Simulation summary

CaF2(111), reaction Ca* + 2 F* + HBr(g) → Ca vacancy + CaFBr(g) + HF(g) at a top Ca atom (originally bonded to 7 F), 1.52 nm² cell / RPBE//r2SCAN+rVV10 (remark: r2SCAN+rVV10 missed its lab check on which materials etch) / overall reaction energy per atom removed: 4.44 eV
bulk LaF3 (space group P-3c1), etch reaction LaF3(s) + 3 CH4(g) → La(CH3)3(g) + 3 HF(g) / r2SCAN+rVV10 / overall reaction energy per atom removed: 13.15 eV